Relaxed structures from a DFT study of interstitial H near the interface of Si3N4 on Si(111)

They can include metastable forms and reference structures, such as a clean host or a free molecule. Learned potentials proposed many of the starting structures, and made any amorphous part.

A periodic cell (H26N83Si172, charge +1), relaxed in HSE06:
281
Lattice="11.5491 0 0 0 13.3358 0 -0.9832 0.6514 26.3475" pbc="T T T"
N 1.033 13.274 0.31
Si 7.477 6.553 0.433
Si 10.952 0.5 0.544
Si 11.212 6.697 0.49
Si 3.708 6.929 0.626
Si 1.864 10.107 0.64
Si 1.624 3.343 0.702
Si 5.339 3.626 0.722
Si 5.76 10.178 0.727
Si 3.894 0.141 0.804
Si 9.359 3.461 0.904
Si 9.384 10.223 0.907
Si 7.629 0.162 1.068
Si 1.716 5.694 1.216
Si 11.375 8.996 1.284
Si 7.543 8.847 1.394
Si 1.984 12.307 1.437
Si 3.759 9.084 1.498
Si 3.594 2.343 1.608
Si 7.34 2.464 1.588
Si 9.36 5.705 1.567
Si 5.531 5.769 1.562
Si 5.731 12.343 1.636
Si 11.247 2.452 1.75
Si 9.537 12.399 1.777
Si 1.722 5.7 3.691
Si 11.378 9.027 3.723
Si 7.497 8.986 3.798
Si 3.68 9.069 3.845
Si 1.694 12.429 3.803
Si 3.628 2.396 3.944
Si 7.454 2.425 3.932
Si 9.396 5.722 3.912
Si 5.571 5.763 3.914
Si 5.549 12.409 3.948
Si 11.318 2.394 4.045
Si 9.46 12.407 4.058
Si 3.621 4.633 4.643
Si 1.737 7.916 4.553
Si 9.448 7.957 4.615
Si -0.164 11.24 4.646
Si 7.483 11.245 4.627
Si 3.606 11.29 4.619
Si 1.71 1.276 4.72
Si 5.555 1.299 4.726
Si 7.473 4.63 4.714
Si 11.354 4.642 4.654
Si 5.573 7.97 4.694
Si 9.366 1.303 4.771
Si 1.732 7.917 6.944
Si -0.223 4.622 7.017
Si 3.626 4.608 7.028
Si 9.421 7.949 6.978
Si 5.555 7.962 7.042
Si -0.188 11.286 6.998
Si 3.627 11.286 6.96
Si 7.458 11.276 6.992
Si 1.708 1.281 7.072
Si 5.556 1.298 7.071
Si 9.368 1.283 7.112
Si 7.485 4.622 7.056
Si 1.723 10.155 7.717
Si 9.402 10.181 7.709
Si 1.683 3.518 7.84
Si -0.202 6.836 7.761
Si 3.641 6.815 7.81
Si 7.481 6.849 7.788
Si 5.532 10.192 7.802
Si -0.227 13.519 7.837
Si 3.64 13.483 7.792
Si 5.57 3.523 7.863
Si 9.396 3.504 7.864
Si 7.438 13.488 7.879
Si 1.709 10.186 10.04
Si 9.379 10.183 10.033
Si -0.209 6.824 10.105
Si 7.454 6.837 10.135
Si 3.649 13.47 10.125
Si 1.661 3.525 10.218
Si 5.595 3.521 10.245
Si 9.37 3.483 10.236
Si 3.655 6.787 10.179
Si 5.515 10.19 10.162
Si -0.231 13.556 10.209
Si 7.419 13.482 10.265
Si -0.231 9.081 10.715
Si 3.629 2.369 10.809
Si 3.575 9.028 10.835
Si 7.466 9.071 10.837
Si 9.385 5.739 10.874
Si 1.711 12.4 10.878
Si 9.395 12.372 10.875
Si 1.7 5.759 11.003
Si -0.263 2.446 11.119
Si 7.469 2.352 11.149
Si 5.591 5.734 11.102
Si 5.485 12.362 11.107
Si -0.278 9.086 13.001
Si 3.612 2.381 13.1
Si 3.472 9.042 13.148
Si 9.388 5.798 13.194
Si 7.399 9.086 13.158
Si 9.382 12.344 13.194
Si 1.669 12.461 13.216
Si 1.777 5.809 13.388
Si 5.653 5.749 13.543
Si 5.393 12.319 13.539
Si 7.482 2.307 13.614
Si -0.299 2.563 13.561
Si 9.364 8.038 13.865
Si -0.206 11.258 13.884
Si 1.678 1.383 14.017
Si 3.681 4.527 14.027
Si 5.432 8.096 14.004
Si 7.448 11.256 14.006
Si 1.517 8.06 14.073
Si -0.238 5.016 14.226
Si 3.369 11.119 14.17
Si 9.523 1.056 14.292
Si 5.329 1.231 14.28
Si 7.692 4.63 14.349
H 7.636 11.063 15.475
N 3.593 3.954 15.637
N 9.665 8.178 15.585
N 5.338 8.674 15.636
N 0.103 11.213 15.628
N 1.976 1.512 15.719
H 7.176 2.076 15.788
N 1.008 8.412 15.796
N 2.951 10.443 15.803
N -0.523 5.82 15.86
N 9.796 13.59 15.87
N 4.797 1.272 16
N 8.201 4.683 16.045
H 9.371 9.075 15.958
Si 3.383 2.31 16.232
H 6.082 8.335 16.24
Si -0.441 7.575 16.307
Si 1.281 10.091 16.314
H 1.537 0.876 16.386
Si 4.236 9.548 16.62
Si 9.789 4.936 16.726
Si 10.899 12.382 16.653
N 7.214 2.159 16.802
H -0.195 3.099 16.812
N 10.451 3.391 17.157
Si 4.09 4.444 17.233
Si 8.706 13.374 17.201
Si 5.928 1.118 17.314
Si 7.175 3.856 17.253
N 6.987 12.971 17.258
N 5.71 4.561 17.496
H 3.148 7.62 17.529
H 8.13 7.807 17.49
H 3.395 12.419 17.57
H 2.05 5.401 17.655
N 5.127 10.555 17.683
N 9.602 11.891 17.66
N 0.575 13.054 17.718
N 3.314 2.948 17.798
N 3.575 8.504 17.794
N 10.8 8.118 18.032
N 0.933 10.373 18.022
Si 6.523 11.486 18.035
N 2.97 5.544 18.056
H 0.18 0.498 18.238
N 9.559 5.784 18.212
Si 9.225 7.415 18.37
N 9.343 0.982 18.505
Si 9.701 2.643 18.478
N 7.765 10.335 18.495
N 3.114 12.163 18.51
N 8.21 3.554 18.667
Si 1.45 11.919 18.696
N 5.088 1.413 18.917
H 10.185 5.451 18.935
Si 0.04 9.294 19.028
Si 9.175 11.161 19.113
Si 4.342 11.15 19.164
Si 3.854 2.634 19.323
Si 4.325 8.396 19.314
H 7.184 0.967 19.449
N 6.019 8.102 19.371
N 5.772 12.05 19.471
Si 7.246 9.236 19.636
H 0.051 3.358 19.71
N -0.673 2.663 19.843
Si 3.066 5.561 19.78
Si 8.495 0.549 19.92
H 1.92 1.447 19.927
N 8.398 7.784 19.951
N 10.284 10.097 19.979
Si 7.736 4.171 20.14
Si 5.373 13.556 20.102
N 3.598 7.14 20.164
N 2.558 2.121 20.335
N 4.077 4.19 20.269
N 6.604 5.428 20.292
N 4.007 9.836 20.273
N 8.492 12.233 20.316
N 1.111 8.934 20.367
N 1.348 11.962 20.434
Si 6.776 7.028 20.455
N 1.58 5.922 20.787
H 8.991 7.906 20.779
Si 2.122 7.627 20.919
N 9.207 4.403 21.006
N 6.655 3.206 21.085
N 8.856 1.588 21.237
Si 5.495 4.438 21.22
N 7.096 9.886 21.181
N 4.152 12.926 21.215
Si 9.947 2.858 21.256
Si 1.29 10.464 21.363
N 6.317 0.634 21.478
Si 2.532 12.62 21.614
Si 7.697 11.442 21.701
Si 10.187 9.98 21.752
Si 7.296 1.908 21.916
Si 2.262 2.376 21.994
Si 3.678 9.735 22.041
N 6.481 7.342 22.13
Si 0.975 5.29 22.267
N 0.905 3.503 22.368
N 2.673 8.323 22.404
N 2.626 11.033 22.359
Si 9.502 4.988 22.53
Si 6.493 8.962 22.519
N 0.093 10.376 22.514
Si 5.345 13.04 22.479
N 2.136 0.703 22.611
N 9.07 10.999 22.565
N -0.627 5.907 22.719
N 9.653 8.525 22.72
N 5.314 4.947 22.904
N 6.484 11.879 22.94
N 5.003 9.595 23.056
N 3.415 2.804 23.21
N 9.958 3.292 23.168
N 8.181 5.597 23.301
Si 6.529 6.124 23.376
N 1.976 5.883 23.517
N 7.436 2.044 23.587
Si 10.591 7.361 23.667
Si 0.017 3.059 23.795
Si 8.89 9.753 23.753
Si 3.243 1.187 23.892
H 0.262 1.474 23.911
Si 2.089 7.577 23.853
N 4.802 13.827 23.88
Si 4.438 3.932 24.047
N 7.24 9.487 24.03
N 0.485 8.159 24.141
Si 5.939 10.657 24.059
Si 0.169 9.881 24.169
H 2.032 5.306 24.35
Si 6.126 1.426 24.542
Si 8.772 2.704 24.495
N 10.14 10.044 24.88
H 2.016 11.117 24.91
N 5.36 2.849 25.033
Si 8.387 5.818 25.001
N 6.774 6.538 25.109
H 3.918 8.292 25.061
N 9.751 6.902 25.16
N 3.063 7.779 25.243
N 1.122 10.78 25.241
H 4.937 12.226 25.235
N 9.56 1.541 25.325
H 3.754 5.808 25.336
H 10.062 10.973 25.272
N 2.462 1.028 25.405
N 0.573 3.27 25.386
N 3.945 4.815 25.423
N 5.065 11.226 25.383
Si 0.835 1.544 25.527
H 6.077 3.42 25.476
N 8.51 4.154 25.483
H 7.852 13.722 25.479
N 6.872 13.858 25.727
H 8.194 11.244 25.823

A periodic cell (H26N83Si172, charge +1), relaxed in HSE06:
281
Lattice="11.5491 0 0 0 13.3358 0 -0.9832 0.6514 26.3475" pbc="T T T"
Si 7.42 6.572 0.414
Si 11.138 6.698 0.478
Si 3.607 6.933 0.578
Si 1.777 10.205 0.603
Si 11.159 0.41 0.67
Si 5.686 10.23 0.698
Si 3.6 0.268 0.775
Si 1.55 3.406 0.793
Si 5.229 3.559 0.88
Si 9.331 10.258 0.891
Si 9.236 3.465 1.049
Si 7.461 0.186 1.135
Si 1.63 5.733 1.273
Si 11.319 9.016 1.255
Si 1.579 12.481 1.307
Si 7.474 8.894 1.387
Si 3.674 9.13 1.437
Si 5.45 5.789 1.507
Si 9.292 5.731 1.611
Si 5.474 12.402 1.606
Si 7.23 2.446 1.689
Si 3.439 2.377 1.796
Si 11.2 2.425 1.791
Si 9.427 12.455 1.754
Si 1.659 5.732 3.728
Si 11.322 9.04 3.709
Si 1.635 12.437 3.743
Si 7.448 8.999 3.794
Si 3.63 9.076 3.803
Si 5.511 5.753 3.887
Si 9.335 5.752 3.949
Si 5.487 12.409 3.934
Si 7.362 2.425 4.017
Si 9.419 12.415 4.044
Si 3.55 2.403 4.094
Si 11.267 2.411 4.087
Si 1.686 7.946 4.56
Si 9.398 7.983 4.635
Si 3.543 11.296 4.594
Si 7.431 11.26 4.612
Si 11.345 11.251 4.634
Si 7.411 4.646 4.736
Si 3.56 4.663 4.682
Si 11.296 4.663 4.681
Si 5.517 7.971 4.665
Si 1.629 1.247 4.767
Si 5.484 1.274 4.79
Si 9.31 1.304 4.788
Si 1.688 7.931 6.949
Si 3.573 11.289 6.944
Si 11.281 4.624 7.041
Si 5.509 7.962 7.023
Si 9.377 7.957 6.995
Si -0.23 11.292 6.991
Si 7.416 11.284 6.985
Si 1.656 1.267 7.111
Si 5.508 1.286 7.122
Si 9.322 1.283 7.13
Si 3.585 4.623 7.058
Si 7.435 4.63 7.077
Si 1.678 10.162 7.723
Si 9.361 10.191 7.707
Si -0.241 6.84 7.773
Si 3.598 6.83 7.819
Si 7.431 6.857 7.797
Si 5.487 10.195 7.784
Si 3.591 13.47 7.819
Si 1.644 3.515 7.854
Si 5.526 3.522 7.886
Si 9.349 3.505 7.881
Si -0.278 13.511 7.864
Si 7.4 13.483 7.905
Si 1.682 10.185 10.045
Si 9.353 10.181 10.031
Si -0.236 6.816 10.119
Si 7.412 6.833 10.144
Si 3.621 13.46 10.149
Si 1.64 3.515 10.231
Si 3.624 6.789 10.183
Si 5.489 10.189 10.152
Si -0.264 13.545 10.231
Si 5.567 3.51 10.266
Si 9.34 3.476 10.255
Si 7.396 13.475 10.29
Si -0.256 9.075 10.714
Si 3.606 2.359 10.84
Si 3.552 9.028 10.833
Si 7.441 9.069 10.83
Si 9.348 5.737 10.877
Si 1.685 12.392 10.892
Si 9.368 12.357 10.898
Si 1.681 5.749 11.014
Si -0.283 2.437 11.127
Si 5.548 5.724 11.113
Si 5.463 12.353 11.121
Si 7.443 2.345 11.18
Si -0.28 9.067 12.998
Si 3.609 2.35 13.137
Si 3.472 9.036 13.144
Si 9.348 5.792 13.197
Si 7.394 9.073 13.15
Si 9.38 12.326 13.215
Si 1.669 12.443 13.225
Si 1.775 5.788 13.402
Si -0.296 2.559 13.56
Si 5.599 5.725 13.553
Si 5.394 12.307 13.554
Si 7.474 2.296 13.653
Si 9.361 8.035 13.869
Si -0.199 11.235 13.886
Si 1.673 1.36 14.035
Si 5.429 8.075 13.988
Si 7.442 11.235 14.017
Si 3.65 4.475 14.099
Si 1.525 8.044 14.064
Si -0.258 5.015 14.197
Si 3.384 11.104 14.175
Si 9.538 1.047 14.294
Si 5.324 1.206 14.332
Si 7.633 4.644 14.358
H 7.62 11.025 15.485
N 9.679 8.204 15.584
N 5.369 8.649 15.618
N 0.151 11.192 15.62
N 1.968 1.45 15.739
N 3.56 3.876 15.704
H 7.138 2.148 15.815
N -0.549 5.844 15.809
N 1.034 8.402 15.783
N 2.998 10.422 15.807
N 9.848 13.549 15.845
H 9.38 9.098 15.959
N 4.793 1.224 16.057
N 8.085 4.796 16.057
H 6.107 8.283 16.212
Si 3.36 2.235 16.307
Si -0.426 7.586 16.294
Si 1.328 10.075 16.31
H 1.545 0.781 16.385
H -0.308 3.144 16.634
Si 9.718 4.982 16.635
Si 4.293 9.531 16.619
Si -0.578 12.368 16.647
N 7.17 2.238 16.827
N 10.271 3.358 16.825
N 7.046 12.985 17.245
Si 8.771 13.32 17.184
Si 7.115 3.926 17.296
Si 4.044 4.375 17.303
Si 5.955 1.132 17.358
H 3.208 7.599 17.517
H 8.185 7.807 17.51
N 5.644 4.6 17.558
N 9.677 11.868 17.649
H 3.515 12.398 17.57
H 2 5.357 17.703
N 5.219 10.528 17.662
N 0.656 13.027 17.708
N 3.649 8.472 17.792
N 3.277 2.853 17.892
N 10.853 8.117 18.028
N 0.998 10.364 18.012
Si 6.614 11.47 18.001
N 2.934 5.488 18.071
H 0.319 0.518 18.193
N 9.606 5.777 18.167
Si 9.648 2.672 18.256
N 9.402 0.997 18.415
Si 9.287 7.405 18.377
N 7.856 10.328 18.496
N 3.219 12.118 18.499
N 8.211 3.592 18.661
Si 1.55 11.905 18.687
H 10.255 5.412 18.855
N 5.138 1.401 18.991
Si 0.108 9.289 19.023
H 0.131 3.498 19.121
Si 9.257 11.164 19.116
Si 4.454 11.117 19.156
Si 4.411 8.344 19.306
N -0.584 2.831 19.38
N 6.112 8.085 19.356
N 5.893 12.022 19.447
H 7.362 1.052 19.489
Si 3.761 2.504 19.453
Si 7.327 9.235 19.642
H 1.614 2.041 19.806
Si 3.077 5.522 19.78
Si 8.703 0.616 19.922
N 8.476 7.772 19.964
N 10.358 10.096 19.982
Si 5.59 13.539 20.111
Si 7.887 4.148 20.208
N 3.684 7.087 20.16
N 4.098 4.115 20.291
N 6.702 5.396 20.315
N 1.193 8.936 20.347
N 4.119 9.789 20.261
N 8.619 12.276 20.299
Si 6.858 7.007 20.438
N 1.484 11.937 20.42
N 2.395 1.962 20.458
N 1.569 5.965 20.662
H 9.071 7.878 20.792
Si 2.178 7.605 20.875
Si 10.471 3.036 20.989
N 9.375 4.396 21.043
N 9.2 1.735 21.164
N 6.795 3.209 21.198
Si 5.56 4.395 21.164
N 7.186 9.919 21.18
N 4.374 12.929 21.22
Si 1.376 10.454 21.349
N 6.614 0.595 21.48
Si 2.743 12.552 21.559
Si 10.247 9.997 21.75
Si 7.782 11.5 21.69
N 0.488 3.562 21.755
Si 7.61 1.918 21.914
Si 3.755 9.66 22.024
Si 1.673 2.156 22.119
Si 0.789 5.257 22.051
N 6.536 7.361 22.104
N 2.74 10.97 22.315
N 2.73 8.255 22.392
Si 6.579 8.981 22.508
N 0.171 10.345 22.502
Si 5.535 13.101 22.476
Si 9.536 4.9 22.642
N -0.686 5.99 22.648
N 9.15 11.048 22.567
N 9.663 8.566 22.725
N 2.387 13.806 22.653
N 5.224 5.018 22.847
H 2.838 5.623 22.932
N 6.576 11.886 22.992
N 5.073 9.571 23.056
N 0.463 1.683 23.349
N 8.119 5.52 23.32
N 1.904 5.777 23.315
Si 6.527 6.152 23.337
N 3.054 2.91 23.393
H 0.57 0.724 23.646
N 7.643 1.972 23.617
N 9.925 3.555 23.635
Si 10.551 7.352 23.645
Si 8.931 9.799 23.746
N 4.963 0.684 23.789
Si 2.027 7.473 23.777
Si 3.331 1.125 23.854
Si 4.433 3.957 23.946
N 7.294 9.501 24.039
N 0.47 8.11 24.144
Si 5.974 10.655 24.053
Si 0.205 9.846 24.153
Si -0.41 2.648 24.424
Si 6.238 1.585 24.507
Si 8.762 2.802 24.643
N 5.529 3.069 24.887
N 10.182 10.054 24.882
H 2.061 11.056 24.92
Si 2.294 3.087 25.037
Si 8.307 5.784 25.01
H 3.941 7.906 25.007
N 6.697 6.543 25.091
H 6.264 3.7 25.226
N 9.687 6.865 25.153
N 2.998 7.583 25.195
N 1.14 10.769 25.222
H 10.128 10.989 25.265
H 5.073 12.297 25.254
N 9.966 1.782 25.406
N 0.718 3.526 25.428
N 3.494 4.417 25.446
H 3.009 5.321 25.39
N 5.1 11.287 25.365
N 2.788 1.489 25.455
H 7.597 13.441 25.542
N 8.241 4.147 25.647
N 6.918 0.804 25.814
H 8.169 11.275 25.795

A periodic cell (H26N83Si172, net moment 1 μB), relaxed in HSE06:
281
Lattice="11.5491 0 0 0 13.3358 0 -0.9832 0.6514 26.3475" pbc="T T T"
Si 7.46 6.531 0.457
Si 11.194 6.704 0.493
Si 1.637 3.309 0.598
Si 3.646 6.972 0.61
Si 1.766 10.266 0.621
Si 10.996 0.384 0.744
Si 5.331 3.63 0.747
Si 5.717 10.183 0.731
Si 3.68 0.147 0.794
Si 9.397 3.4 0.918
Si 9.328 10.225 0.942
Si 7.472 0.147 1.101
Si 1.689 5.664 1.176
Si 11.342 9.023 1.284
Si 1.546 12.542 1.325
Si 7.495 8.84 1.419
Si 3.664 9.162 1.458
Si 3.57 2.355 1.594
Si 7.327 2.467 1.586
Si 9.356 5.669 1.575
Si 5.48 5.796 1.557
Si 5.536 12.343 1.654
Si 11.33 2.426 1.767
Si 9.375 12.39 1.853
Si 1.698 5.694 3.664
Si 11.349 9.034 3.725
Si 7.469 8.979 3.818
Si 3.649 9.086 3.819
Si 1.635 12.421 3.776
Si 3.59 2.386 3.932
Si 7.427 2.42 3.932
Si 9.376 5.717 3.917
Si 5.538 5.763 3.91
Si 5.504 12.398 3.967
Si 11.311 2.395 4.061
Si 9.4 12.389 4.119
Si 1.714 7.914 4.534
Si 3.59 4.624 4.635
Si 9.426 7.952 4.62
Si 3.551 11.297 4.619
Si 1.686 1.252 4.73
Si 5.521 1.296 4.72
Si 7.445 4.628 4.708
Si 11.338 4.644 4.659
Si 5.532 7.97 4.688
Si 7.428 11.23 4.663
Si 11.349 11.239 4.662
Si 9.344 1.305 4.774
Si 1.711 7.915 6.931
Si -0.24 4.622 7.02
Si 3.603 4.604 7.022
Si 9.401 7.945 6.982
Si 5.526 7.962 7.038
Si -0.219 11.281 7.01
Si 3.591 11.282 6.96
Si 7.419 11.267 7.018
Si 1.691 1.273 7.077
Si 5.534 1.295 7.067
Si 9.347 1.285 7.114
Si 7.463 4.621 7.051
Si 1.694 10.149 7.722
Si 9.372 10.176 7.719
Si 1.665 3.512 7.841
Si -0.218 6.835 7.763
Si 3.617 6.811 7.808
Si 7.456 6.848 7.784
Si 5.494 10.186 7.815
Si -0.248 13.517 7.843
Si 3.621 13.477 7.796
Si 5.549 3.52 7.859
Si 9.376 3.506 7.866
Si 7.417 13.487 7.882
Si 1.693 10.18 10.045
Si 9.362 10.177 10.041
Si -0.22 6.821 10.107
Si 7.44 6.834 10.131
Si 3.638 13.464 10.127
Si 1.651 3.52 10.217
Si 5.584 3.517 10.242
Si 9.359 3.482 10.238
Si 3.641 6.782 10.177
Si 5.495 10.183 10.172
Si -0.245 13.553 10.214
Si 7.406 13.481 10.268
Si -0.245 9.076 10.721
Si 3.619 2.364 10.809
Si 3.558 9.021 10.842
Si 7.45 9.065 10.842
Si 9.373 5.737 10.877
Si 1.7 12.396 10.881
Si 9.382 12.368 10.881
Si 1.689 5.754 11.005
Si -0.273 2.443 11.122
Si 5.581 5.73 11.1
Si 5.474 12.357 11.111
Si 7.46 2.351 11.152
Si -0.279 9.081 13.005
Si 3.617 2.377 13.1
Si 9.386 5.797 13.199
Si 3.47 9.036 13.153
Si 7.396 9.079 13.163
Si 9.381 12.34 13.2
Si 1.67 12.459 13.218
Si 1.776 5.804 13.389
Si 5.655 5.744 13.54
Si 5.393 12.315 13.54
Si 7.487 2.305 13.618
Si -0.295 2.561 13.564
Si 9.364 8.036 13.873
Si -0.204 11.254 13.886
Si 1.685 1.383 14.021
Si 3.685 4.524 14.024
Si 5.43 8.088 14.007
Si 7.446 11.249 14.01
Si 1.517 8.054 14.076
Si -0.238 5.015 14.232
Si 3.372 11.114 14.172
Si 9.531 1.053 14.295
Si 5.338 1.228 14.28
Si 7.697 4.628 14.362
H 7.629 11.047 15.478
N 3.609 3.955 15.633
N 9.669 8.176 15.592
N 5.332 8.652 15.642
N 0.113 11.208 15.627
N 1.992 1.515 15.722
H 7.198 2.097 15.793
N 1.013 8.408 15.796
N 2.96 10.438 15.805
N -0.518 5.819 15.864
N 9.817 13.591 15.872
N 4.813 1.27 15.998
H 9.37 9.069 15.969
N 8.21 4.686 16.055
Si 3.403 2.312 16.232
H 6.065 8.294 16.249
Si -0.436 7.574 16.314
Si 1.29 10.086 16.313
H 1.556 0.878 16.391
Si 4.245 9.545 16.627
Si 9.797 4.936 16.736
Si 10.918 12.381 16.653
N 7.225 2.173 16.808
H -0.191 3.099 16.831
N 10.449 3.389 17.163
Si 4.107 4.45 17.23
N 7.012 12.972 17.235
Si 8.729 13.375 17.205
Si 5.949 1.119 17.311
Si 7.186 3.865 17.273
N 5.724 4.582 17.493
H 3.167 7.618 17.541
H 8.149 7.806 17.502
H 3.426 12.403 17.555
H 2.067 5.405 17.652
N 5.149 10.553 17.675
N 9.622 11.892 17.659
N 0.6 13.05 17.71
N 3.344 2.952 17.794
N 3.585 8.506 17.805
N 2.989 5.552 18.047
N 10.812 8.116 18.036
N 0.948 10.37 18.017
Si 6.553 11.479 18.009
H 0.211 0.495 18.233
N 9.567 5.781 18.222
Si 9.239 7.411 18.387
N 9.359 0.983 18.508
Si 9.708 2.647 18.497
N 7.789 10.325 18.489
N 3.143 12.157 18.497
N 8.208 3.552 18.694
Si 1.479 11.913 18.686
N 5.12 1.418 18.913
H 10.146 5.42 18.97
Si 0.056 9.294 19.029
Si 9.192 11.159 19.112
Si 4.379 11.162 19.171
Si 3.879 2.637 19.322
Si 4.343 8.398 19.323
H 7.208 0.961 19.433
N 6.035 8.094 19.37
N 5.82 12.054 19.441
Si 7.259 9.232 19.636
H 0.073 3.348 19.713
N -0.667 2.671 19.847
Si 3.075 5.565 19.773
Si 8.515 0.554 19.929
H 1.974 1.42 19.93
N 8.409 7.78 19.964
N 10.3 10.096 19.974
Si 5.438 13.557 20.09
Si 7.756 4.165 20.183
N 3.617 7.141 20.174
N 2.584 2.129 20.32
N 4.095 4.194 20.268
N 6.614 5.419 20.312
N 4.04 9.844 20.275
N 8.513 12.233 20.312
N 1.128 8.94 20.365
N 1.383 11.961 20.419
Si 6.782 7.022 20.467
N 1.582 5.928 20.749
H 8.998 7.902 20.796
Si 2.133 7.627 20.923
N 9.234 4.421 21.018
N 8.883 1.601 21.236
N 6.682 3.214 21.164
Si 5.502 4.436 21.244
N 7.096 9.89 21.177
N 4.223 12.876 21.174
Si 9.98 2.874 21.285
Si 1.308 10.472 21.364
N 6.373 0.625 21.471
Si 2.599 12.615 21.576
Si 10.2 9.98 21.746
Si 7.71 11.445 21.697
Si 7.342 1.896 21.964
Si 2.278 2.388 21.986
Si 3.693 9.749 22.043
N 6.47 7.347 22.137
Si 0.945 5.303 22.238
N 0.905 3.529 22.298
N 2.679 8.35 22.401
N 2.644 11.046 22.352
N 2.248 0.689 22.537
Si 6.492 8.969 22.52
N 0.102 10.388 22.508
Si 5.381 13.041 22.47
Si 9.498 4.975 22.569
N 9.083 10.999 22.553
N -0.633 5.927 22.722
N 9.657 8.53 22.709
N 5.272 4.972 22.919
N 6.512 11.878 22.943
N 5.005 9.609 23.076
N 3.408 2.812 23.227
N 9.944 3.325 23.193
H 0.228 13.9 23.226
H 2.897 5.64 23.319
N 8.163 5.598 23.314
Si 6.518 6.131 23.396
N 1.939 5.935 23.482
N 7.517 1.956 23.64
Si 0.038 2.981 23.726
Si 10.575 7.365 23.673
Si 8.889 9.752 23.739
Si 2.053 7.618 23.85
N 4.837 13.866 23.832
Si 3.256 1.169 23.891
N 0.088 1.304 23.884
N 7.249 9.481 24.02
Si 4.451 3.901 24.079
Si 5.954 10.666 24.067
N 0.461 8.181 24.15
Si 0.151 9.905 24.171
Si 6.151 1.404 24.555
Si 8.841 2.634 24.581
N 10.121 10.054 24.877
H 1.959 11.217 24.901
N 5.436 2.86 25.019
Si 8.383 5.798 25.015
N 6.767 6.523 25.131
H 3.912 8.292 25.058
N 9.73 6.909 25.162
N 3.039 7.808 25.232
N 1.08 10.839 25.227
N 0.554 3.215 25.347
H 10.019 10.979 25.275
N 2.471 0.959 25.387
Si 0.775 1.417 25.439
H 6.159 3.442 25.439
N 3.962 4.785 25.443
H 3.558 5.709 25.369
N 5.161 11.276 25.416
N 8.534 4.134 25.501
H 5.494 12.246 25.483
N 9.418 1.475 25.592
H 7.803 13.741 25.615
N 6.787 13.783 25.773
H 8.159 11.248 25.855
